Computed values

| Formula | Space group | Case | Method | Remark | Result |
|---|---|---|---|---|---|
| (11-20) GeN<sub>2</sub>SiV<sub>4</sub> surface | P-6m2 | slab thickness = 4.4 Å | DFT (PBEsol) | - | density of states within about 0.2 eV of the Fermi level 0.896 states/eV per atom |
| NbGe2 | P6422 | - | hybrid DFT (HSE06) | - | density of states within about 0.4 eV of the Fermi level 0.291 states/eV per atom |
| (11-20) KP<sub>2</sub>RbZn<sub>2</sub> surface | P-3m1 | slab thickness = 6.1 Å | hybrid DFT (HSE06) | - | ionization energy 4.2 eV |
| (100) Ag<sub>2</sub>BeSe<sub>4</sub>Sn surface | I-4 | slab thickness = 8.8 Å | DFT (r2SCAN) | - | calculated band gap 1.2 eV |
| (10-10) Cu<sub>2</sub>GaRhSc<sub>4</sub> surface | R-3m | slab thickness = 4.0 Å | SG4 | - | density of states within about 0.2 eV of the Fermi level 1.048 states/eV per atom |
| Ga3AlAs3Sb | R3m | (11-20) surface, 10.2 Å film | mBEEF | - | ionization energy 5.2 eV |
| La2NiO4 | Cmce | P substituting for O (next to 2 Ni), 12.5% P | hybrid DFT (HSE06) | doubtful: it relaxed to a cell whose proportions differ from the given one's by over 8% | density of states within about 0.4 eV of the Fermi level 0.052 states/eV per atom; spin polarisation near the Fermi level -20.61 %; net spin moment of the cell 4 μB; largest spin moment on one atom 1.615 μB |
| Cu<sub>2</sub>HgSSiTe<sub>3</sub> | Cm | In-on-Hg substitution, 1 of 4 replaced | DFT (PBEsol) | - | substitution energy 0.1 eV |